At the r²SCAN level, the (100) face of LiScNiSi (lithium scandium nickel silicide) [F-43m] (no spin) (remark: may be polar) shows a specific surface energy of 1.7 J/m^2.

At the r²SCAN level, the (110) face of Be7SiN6 [C222] shows a specific surface energy of 2.0 J/m^2.

At the r²SCAN level, the (114) face of La2MoO6 (lanthanum molybdenum oxide) [I4_1/acd] shows a specific surface energy of 0.7 J/m^2.

According to r²SCAN+rVV10, the (11-21) face of TlI3 (thallium iodide) [P-3c1] has a specific surface energy of 0.2 J/m^2.

At the GGA-PBEsol level, the (100) face of LaO (lanthanum oxide) [Fm-3m] shows a specific surface energy of 0.9 J/m^2.

According to r²SCAN, the (100) face of SrIn2O4 (strontium indium oxide) [Fd-3m] (remark: may be polar) has a specific surface energy of 1.4 J/m^2.

According to r²SCAN, the (001) face of SrMo2O7 (strontium molybdenum oxide) [P2_1/c] has a specific surface energy of 0.2 J/m^2.

According to r²SCAN, the (100) face of orthorhombic inverse perovskite Ca3SiO [Pnma] has a specific surface energy of 0.8 J/m^2.

At the r²SCAN level, the (11-23) surface of Sr2Pb [P63/mmc] shows a specific surface energy of 0.6 J/m^2.

According to r²SCAN, the (310) face of Sc-Mn-Co-Ga compound ScMn4Co8Ga3 [Pm-3m] has a specific surface energy of 2.0 J/m^2.

At the r²SCAN level, the (30-1) face of InTl3Sb2Te2Se4 [C2/m] shows a specific surface energy of 0.2 J/m^2.

According to r²SCAN+rVV10, the (102) face of CdCr2Te3 (cadmium chromium telluride) [I-4m2] has a specific surface energy of 0.4 J/m^2.

According to r²SCAN, the (110) surface of MgIn3N4 [P-43m] has a specific surface energy of 1.4 J/m^2.

At the r²SCAN+rVV10 level, the (100) face of PbHgS (lead mercury sulfide) [P2_1/m] shows a specific surface energy of 0.3 J/m^2.

At the r²SCAN level, the (110) surface of TiAl4 [I4/m] shows a specific surface energy of 1.4 J/m^2.

At the r²SCAN level, the (001) face of CoAs2 (cobalt arsenide) [P2_1/c] (no spin) shows a specific surface energy of 1.2 J/m^2.

At the GGA-PBEsol level, the (101) face of Rh5Si3 (rhodium silicide) [Pbam] shows a specific surface energy of 2.3 J/m^2.

According to r²SCAN, the (111) surface of Pt2B [P42/mnm] (remark: perhaps lowered by a distortion) has a specific surface energy of 1.3 J/m^2.

According to r²SCAN, the (31-1) face of Sc2Mo2C3 (scandium molybdenum carbide) [C2/m] has a specific surface energy of 1.8 J/m^2.

According to r²SCAN+rVV10, the (111) face of KTlTe (potassium thallium telluride) [Pnma] (remark: perhaps lowered by a distortion) has a specific surface energy of 0.3 J/m^2.

According to r²SCAN+rVV10, the (001) face of BaV2O6 (barium vanadium oxide) [C2/m] (remark: perhaps lowered by a distortion) has a specific surface energy of 1.7 J/m^2.

According to r²SCAN, the (211) face of LiCoB4 (lithium cobalt boride) [Pbam] has a specific surface energy of 1.9 J/m^2.

According to r²SCAN, the (21-30) surface of BeTe [P63mc] has a specific surface energy of 0.5 J/m^2.

According to r²SCAN, the (310) face of AgIr3O8 (silver iridium oxide) [Immm] has a specific surface energy of 1.2 J/m^2.

At the r²SCAN level, the (010) surface of TbReCo [Cmcm] shows a specific surface energy of 1.7 J/m^2.

At the r²SCAN level, the (102) surface of VMn7Co4Zn2Ga2 [P-42m] shows a specific surface energy of 2.1 J/m^2.

According to r²SCAN, the (01-18) surface of WSi12As6 [R-3] (remark: perhaps lowered by a distortion) has a specific surface energy of 0.5 J/m^2.

At the r²SCAN+rVV10 level, the (211) face of HgTe2 (mercury telluride) [Pa-3] (remark: perhaps lowered by a distortion) shows a specific surface energy of 0.2 J/m^2.

At the r²SCAN level, the (0001) surface of Sc3Hf2TaB12 [P6/mmm] shows a specific surface energy of 3.3 J/m^2.

According to r²SCAN, the (111) face of Si15C16P [I-43m] has a specific surface energy of 3.7 J/m^2.

At the r²SCAN level, the (10-11) face of Hf3Sc2Si3C [P6_3/mcm] shows a specific surface energy of 1.9 J/m^2.

At the r²SCAN level, the (10-10) face of Hf4CN3 [P6_3mc] shows a specific surface energy of 2.1 J/m^2.